Formula & Space group & System & experimental value & Method & Remark & Result \\
\hline
Ti$_{2}$Si$_{2}$MoC$_{5}$ & R3m, No. 160 & neutral antisite titanium on the silicon sublattice (site 2 of 2), 40 atoms per supercell & - & LDA & - & average DOS within approximately ±0.4 eV of the Fermi level 0.335 states/eV per atom \\
Co-Cu compound CoCu$_{2}$ & I4/mmm, No. 139 & - & - & PBEsol & - & a 2.452 angstrom; c-axis lattice parameter 11.02 angstrom; ρ 9.329 g/cm^3; mean distance to the closest neighbouring atom 2.452 angstrom; shortest interatomic distance 2.452 angstrom \\
PbSi2C3 & P3m1 & neutral C vacancy (site 3 of 6), 36-atom cell & - & r²SCANh & doubtful: the moment doesn't fit the electron count, so bands are partly filled on this k-mesh & calculated HOMO-LUMO gap 0.000 eV; total spin magnetic moment of the cell 1.485 μB; maximum spin magnetic moment on a single atom 0.143 μB \\
RbBeCl3 & C2/m & Ba substituting for Rb, 1 in 6 & - & HSE06 & - & a 11.40 angstrom; lattice parameter b 8.788 angstrom; c-axis lattice parameter 5.446 angstrom; average bond length at the dopant site (14 nearest neighbors) 3.650 angstrom; per-atom volume change ΔV/V$_{0}$ -1.294 % \\
scandium indium nitride (Sc$_{6}$In$_{2}$N) & Fm-3m, No. 225 & (111) face, 20.6-Å-thick slab & - & PBEsol & - & work function Φ 3.90 eV \\
Pt$_{3}$Se$_{4}$Te$_{2}$ & R3, No. 146 & - & - & r²SCAN+D3(BJ) & - & average DOS within approximately ±0.4 eV of the Fermi level 0.290 states/eV per atom \\
Mg-Ta-Ru compound MgTaRu$_{2}$ & Fm-3m, No. 225 & - & - & PBEsol & - & mean atomic volume 14.8 Å3/atom \\
Hf2TaC2N & P3m1 & - & - & optB88-vdW & - & average DOS within approximately ±0.2 eV of the Fermi level 0.264 states/eV per atom \\
calcium aluminum silicide (CaAlSi) & I4$_{1}$md, No. 109 & (100) face, 4.2-Å-thick slab & - & HSE06 & doubtful & VBM depth below vacuum 3.21 eV \\
ZnGeWO6 & P-31c & - & - & r2SCAN & - & enthalpy of formation -1.89 eV per atom \\
Au2Cu8Si & C2/m & (100) surface, 6.3 Å film & - & HSE06 & - & average DOS within approximately ±0.2 eV of the Fermi level 0.300 states/eV per atom \\
sodium lithium nitride (Na$_{3}$LiN$_{12}$) & C2/m, No. 12 & - & - & r²SCAN+D3(BJ) & doubtful: it includes the strain energy of another functional's geometry & E$_{mix}$ (ref. LiN$_{3}$ and NaN$_{3}$, both C2/m) 9.465 meV/atom \\
Ti2Si & I4/mcm & - & - & HSE12s & - & average DOS within approximately ±0.2 eV of the Fermi level 0.355 states/eV per atom \\
Y6N5F & C2/m & - & - & r2SCAN & - & average DOS within approximately ±0.4 eV of the Fermi level 0.204 states/eV per atom \\
hafnium tantalum niobium carbide (HfTa$_{2}$Nb$_{2}$C$_{5}$) & C2/m, No. 12 & (100) face, 10.6-Å-thick slab & - & PBEsol & - & average DOS within approximately ±0.2 eV of the Fermi level 0.385 states/eV per atom \\
Hg$_{4}$SSe$_{3}$ & Pmm2, No. 25 & arsenic incorporated on the selenium sublattice (site 1 of 2), 1 in every 12 substituted & - & PET-OMAD-S (machine-learned potential) & - & substitutional energy 1.11 eV \\
magnesium titanium nitride (MgTiN$_{2}$) & R-3m, No. 166 & (11-20) face, 4.5-Å-thick slab & - & HISS & - & VBM depth below vacuum 4.60 eV \\
W-Pd compound WPd$_{2}$ & Immm, No. 71 & (100) face, 6.9-Å-thick slab & - & rMS-RPBEl & doubtful: it includes the strain energy of another functional's geometry & specific surface energy 2.56 J/m^2 \\
Sr-Ca-Zn compound Sr$_{2}$Ca$_{3}$Zn$_{2}$ & P-1, No. 2 & neutral antisite strontium on the calcium sublattice (3-fold site), 35-atom supercell, referenced to the pure elements & - & MACE-MPA-0 (machine-learned potential) & - & defect formation energy 0.10 eV \\
Co-Pt-Pd compound CoPt$_{2}$Pd$_{2}$ & I4/mmm, No. 139 & (110) face, 5.7-Å-thick slab & - & HSE06 & - & calculated band gap E$_{g}$ 0.00 eV \\
B2 AlIr & Pm-3m, No. 221 & scandium incorporated on the iridium sublattice, 1 in every 16 substituted & - & r²SCAN-L & doubtful: it includes the strain energy of another functional's geometry & substitutional energy 1.77 eV \\
Bi$_{2}$Sb$_{2}$S$_{3}$Te$_{3}$ & P2/m, No. 10 & 2D sheet, 2-layer-thick film & - & HSE06+D3 & - & cleavage energy E$_{cl}$ 0.24 J/m^2 \\
BiGaO3 & Pmc21 & (010) surface, 11.8 Å film & - & LDA & - & E$_{vac}$ − E$_{CBM}$ 4.47 eV \\
Ag-Al compound Ag$_{2}$Al & C2/c, No. 15 & (110) face, 8.2-Å-thick slab & - & r²SCAN+rVV10 & doubtful: a label or description may not fit the structure that was computed & specific surface energy 1.36 J/m^2 \\
Zn8SSe7 & Cm & neutral Se vacancy (site 3 of 5), 32-atom cell & - & vdW-DF2 & doubtful: the k-points may have missed a band edge, or a crossing of bands & calculated largest gap near E$_{F}$ 1.667 eV; calculated HOMO-LUMO gap 1.667 eV \\
La-Rh-Sn compound La$_{6}$RhSn$_{2}$ & P-62m, No. 189 & (10-10) face, 14.7-Å-thick slab & - & r2SCAN & - & mean distance to the closest neighbouring atom 3.125 angstrom; slab thickness between the outermost nuclei 13.62 angstrom; shortest interatomic distance 2.855 angstrom \\
Fe-Rh-Ni compound FeRhNi$_{2}$ & I4/mmm, No. 139 & neutral rhodium monovacancy, 36-atom supercell, referenced to the pure elements & - & MACE-MPA-0 (machine-learned potential) & - & defect formation energy 1.59 eV \\
PtSTe & P2$_{1}$/m, No. 11 & neutral antisite sulfur on the platinum sublattice, 24 atoms per supercell & - & sX-LDA & - & average DOS within approximately ±0.4 eV of the Fermi level 0.247 states/eV per atom \\
La-Au-Ga compound La$_{2}$AuGa$_{7}$ & P-4m2, No. 115 & silver incorporated on the gold sublattice, 1 in every 4 substituted & - & OFR2 & doubtful: it includes the strain energy of another functional's geometry & substitutional energy 0.62 eV \\
D019 trititanium aluminide & - & - & a = 5.729, c = 4.574 Å (D019) & r2SCAN & - & a 5.750 angstrom; c-axis lattice parameter 4.628 angstrom \\
BaOsCoO6 & P312 & (11-20) surface, 10.2 Å film & - & r²SCAN+rVV10 & - & net spin moment 0.11 μB/atom \\
SnZnPSb & Cc, No. 9 & - & - & PET-OMat-S (machine-learned potential) & - & bulk modulus K 49 GPa \\